DFT results

[WC] (11-20)-oriented K₄HgP₂ surface in R-3m, 8.4 Å film: valence band maximum below the vacuum level = 2.07 eV
[HSE] MgCu2Se2 in R-3m, (11-20) surface, 3.9 Å film: valence band maximum below the vacuum level = 5.59 eV
[r2SCAN+rVV10] WMoS₃Se, two-dimensional crystal (remark: doubtful): valence band maximum below the vacuum level = 5.70 eV
[HSE] ordered MoS₀.₅Te₁.₅ in C2/m, two-dimensional crystal, 1 layer (remark: doubtful): valence band maximum below the vacuum level = 5.63 eV
[r²SCAN] Hf₃TiS₅Se₃, point defect v_Hf (q = 0) (site 2 of 3) in a sheet, 36-atom cell (remark: doubtful): valence band maximum below the vacuum level = 6.16 eV
[BLYP] K₃VO₄ (potassium orthovanadate) in I-42m, (1 0 0) face, 8.3 Å film: valence band maximum below the vacuum level = 4.27 eV
[HISS+SOC] (11-20)-oriented RbLi₂SbBr₆ surface in R-3, 10.3 Å film: valence band maximum below the vacuum level = 7.26 eV
[HSE03] MgCoO3 in R-3, (0001) surface, 13.5 Å film: valence band maximum below the vacuum level = 8.84 eV
[LDA] K₂S₃ (potassium trisulfide) in Cmc2₁, (1 0 0) face, 7.2 Å film: valence band maximum below the vacuum level = 4.48 eV
[HISS+SOC] (1 0 0)-oriented AgCuAl₂Se₄ surface in I-42m, 14.0 Å film: valence band maximum below the vacuum level = 6.50 eV
[r2SCAN+rVV10] 2H-WTe2 in P63/mmc, sheet, 4 layers: valence band maximum below the vacuum level = 4.82 eV
[HSE12s+SOC] (11-20)-oriented CaHgBr₂ surface in R-3m, 18.7 Å film (remark: doubtful: the result may owe much to the strain of another method's geometry): valence band maximum below the vacuum level = 4.28 eV
[TM] KNaPH in P3m1, (11-20) surface, 9.9 Å film: valence band maximum below the vacuum level = 3.07 eV
[HSE12] CdI₂ (cadmium iodide), two-dimensional crystal: valence band maximum below the vacuum level = 7.24 eV
[GGA-PBEsol] La2OSe2 in Cmc21, (100) surface, 8.3 Å film: valence band maximum below the vacuum level = 4.59 eV
[HISS] (1 0 0)-oriented In₄AlAsSb₄ surface in Imm2, 9.0 Å film: valence band maximum below the vacuum level = 5.21 eV
[HSE03] (0 1 0)-oriented Cd₂ZnSeTe₂ surface in Cm, 6.6 Å film: valence band maximum below the vacuum level = 5.80 eV
[HISS] (11-20)-oriented NaGaSi surface in P6₃/mmc, 4.1 Å film: valence band maximum below the vacuum level = 3.62 eV
[HSEsol] HfPt₄S₂Se₈ in Cm, two-dimensional crystal, 1 layer: valence band maximum below the vacuum level = 5.81 eV
[HISS] SbBO3, Ti substituting for Sb in a sheet, 1 in 6 (remark: doubtful): valence band maximum below the vacuum level = 6.24 eV
[N12] Hg2ZnTe3 in Cc, (010) surface, 13.5 Å film: valence band maximum below the vacuum level = 4.70 eV
[WC] MgLa2O4 in Cmce, (110) surface, 12.5 Å film: valence band maximum below the vacuum level = 4.56 eV
[r2SCAN+SOC] (11-20)-oriented GaAl₄P₂As₃ surface in R3m, 5.9 Å film: valence band maximum below the vacuum level = 5.62 eV
[r2SCAN+D3(BJ)] As₂Te₃ (arsenic telluride), two-dimensional crystal: valence band maximum below the vacuum level = 4.96 eV